DFT results

Fe substituting for Rh (4-fold site) in YRh6Si4 (P-6m2) (1 in 18) was studied in DFT (r2SCAN), where its average DOS within approximately ±0.4 eV of the Fermi level equals 0.390 states/eV per atom.
Mg2ScZn (P4mm) was studied in vdW-DF, where its average DOS within approximately ±0.2 eV of the Fermi level equals 0.806 states/eV per atom and its average band velocity magnitude at EF equals 3.860 10⁵ m/s.
Zr_Ti (next to 1 C and 5 N) in Ti3HfCN3 (Amm2, #38) (dopant: Zr, 8.33%) was studied in DFT (r2SCAN), where its average DOS within approximately ±0.4 eV of the Fermi level equals 0.348 states/eV per atom.
Within DFT (PBEsol), a (010)-oriented surface of LaY3S6 (P21/m, #11) (7.9-Å-thick slab) is found to have a surface energy of 0.9 J m-2.
Within M06-SX, KFeCl3 (C2/m, #12) is found to have a calculated E_gap of 3.5 eV.
Within PET-MAD-S 1.6 (machine-learned potential), Ta2Mo2Si2BC5 (P3m1, #156) (dopants far apart) (remark: doubtful: the cells may differ in a second way, such as a distortion that only some of them made, so their differences needn't come from the stated change) is found to have a pair interaction energy E_int (negative values indicate attraction) of 0.016 eV.
A (110)-oriented surface of Y5RuCu4 (P4/mmm, #123) (4.8-Å-thick slab) was studied in hybrid DFT (HSE06), where its work function φ equals 3.1 eV.
A neutral Ta vacancy in TaW6Mo (Cmmm) (32-atom cell, from the pure elements) was studied in hybrid DFT (HSE06) (remark: doubtful: it includes the strain energy of another functional's geometry), where its formation energy E_f equals 5.0 eV.
Within hybrid DFT (HSE06), NiCu2Al (P4/mmm, #123) is found to have a formation energy per atom of -0.3 eV/atom.
Within rev-vdW-DF2, CuIrS2 (R-3m) (remark: doubtful: it includes the strain energy of another functional's geometry) is found to have a formation energy per atom of -0.4 eV/atom.
A (100)-oriented surface of MgAg2GeSe4 (I-4, #82) (5.9-Å-thick slab) was studied in DFT (PBEsol), where its IP equals 5.6 eV.
Within DFT (PBEsol), Ti_Cr in MgMnCr4Se8 (I-4m2, #119) (1/8 substitution) is found to have a calculated energy separation between the highest filled and lowest empty states of 0.000 eV.
Within HSEsol, Pb3Sn2Se2Te3 (R3m, #160) is found to have a calculated E_gap of 0.5 eV.
The (001) surface of Sc2SbS (Pnma) (13.1 Å film) was studied in EV93, where its work function φ equals 2.3 eV.
A 2D sheet of Ga2TeS was studied in DFT (LDA) (remark: doubtful), where its harmonic average of the effective mass of holes over crystal directions equals 0.208 m_e.
Within MS1, Ru_Ga in zinc-blende gallium phosphide (1/27 substitution) (remark: doubtful: the moment doesn't fit the electron count, so bands are partly filled on this k-mesh) is found to have a net spin magnetization integrated over the cell of 0.750 μB and a maximum spin magnetic moment on a single atom of 0.397 μB.
Within r²SCAN+SOC, the (110) surface of Ta8Ru (I4/mmm) (6.9 Å film) (remark: doubtful: it includes the strain energy of another functional's geometry) is found to have a surface energy of 2.8 J m-2.
Within HSE06+D3(BJ), TaNi2S3 (P21/m, #11) is found to have an average DOS within approximately ±0.4 eV of the Fermi level of 0.318 states/eV per atom.
A (110)-oriented surface of Y4ScCu5 (P4/mmm, #123) (9.6-Å-thick slab) was studied in r²SCAN+SOC, where its average DOS within approximately ±0.2 eV of the Fermi level equals 0.871 states/eV per atom.
Within GW (G0W0@r²SCAN), V_Si (q = 0) in GeSi4O10 (F222, #22) (calculated in a cell of 30 atoms) is found to have a calculated width of the largest electronic gap close to EF of 8.050 eV and a calculated energy separation between the highest filled and lowest empty states of 8.050 eV.
Within r²SCAN+rVV10, the (001) surface of Zr2Ge (P4/nmm) (7.7 Å film) is found to have an average DOS within approximately ±0.2 eV of the Fermi level of 1.292 states/eV per atom.
Cs2IBr3F2 (I4mm, #107) was studied in HISS, where its me* equals 0.48 m_e.
Sc_Y (q = 0) (site 3 of 3) in Y3Sc5N8 (P2/m, #10) (calculated in a cell of 32 atoms) was studied in mBEEF, where its calculated width of the largest electronic gap close to EF equals 0.562 eV and its calculated energy separation between the highest filled and lowest empty states equals 0.562 eV.
A (010)-oriented surface of YRhGa (Pnma, #62) (8.5-Å-thick slab) was studied in hybrid DFT (HSE06), where its work function φ equals 3.7 eV.